Sr2PN (Cm) | r2SCAN+SOC (remark: doubtful: the cell and its end members may not have kept one structure) | energy of mixing ΔE_mix (reference states: SrN and SrP, both in space group C2/m): 105.7 meV/atom